DFT results

transition-state theory on optB88-vdW//r2SCAN+rVV10 predicts that MoF6 adsorbed on a full inhibitor layer of butylphosphonic acid (bound by BuPO3H2 → PC4H10O3* + ½ H2; 5.4 per nm²) on bare W(110) (1.48 nm² cell, gas at 10 Pa) (remark: not checked against measurements; each molecule is taken to wait as the bound ion; the adsorbed precursor is ionized, so this holds only at about one per cell; with estimated vibrations) has a common logarithm of the fraction of sites occupied by the intact molecule at equilibrium at 400 °C, disregarding reactions of 0.0.
transition-state theory on r2SCAN+rVV10 gives the reaction O-H* + HfCp(OMe)3 → O-Hf(OMe)3* + CpH (HfCp(OMe)3 = (cyclopentadienyl)trimethoxohafnium) at a full inhibitor layer of aniline (bound by aniline + OH* → C6H6N* + H2O; 4.2 per nm²) on a-HfO2 with a surface OH coverage of 6.7 per nm² (1.19 nm² cell, gas at 10 Pa) (remark: not checked against measurements; from a constrained structure, not a true saddle; one patch of a glass that a learned potential made; the final products' energy is unknown; with estimated vibrations) a log10 of the net turnover frequency in s⁻¹ at 150 °C, neglecting competing reactions of -43.0, a log10 of the net turnover frequency in s⁻¹ at 250 °C, neglecting competing reactions of -36.2 and a log10 of the net turnover frequency in s⁻¹ at 350 °C, neglecting competing reactions of -31.5.
transition-state theory on rev-vdW-DF2//r2SCAN+rVV10 gives the reaction Hf(NMe2)4 → C8H23HfN4* + H* (by C-H scission; Hf(NMe2)4 = tetrakis(dimethylamido)hafnium) at a full inhibitor layer of butanal (bound by butanal → C4H7O* + ½ H2; 5.4 per nm²) on pristine Pt(111) (1.67 nm² cell, gas at 10 Pa) (remark: not checked against measurements; an unconfirmed saddle; the inhibitors move aside, over an unknown barrier; the reference layer relaxed to a lower form; with estimated vibrations) an Arrhenius activation energy referenced to the adsorbed state at 250 °C of 1.80 eV, a log10 of the forward rate constant from the adsorbed state (s⁻¹) at 250 °C of -8.1 and a base-10 logarithm of the reactive sticking coefficient, 250 °C of -23.2.
optB88-vdW//r2SCAN+rVV10 predicts that bis(ethylcyclopentadienyl)ruthenium adsorbed on a full inhibitor layer of 1-hexene (bound by BuCHCH2 → C6H11* + ½ H2; 2.7 per nm²) on bare Cu(111) (1.48 nm² cell) (remark: not checked against measurements) has an adsorption energy for molecular (undissociated) adsorption, negative if favourable of -1.10 eV.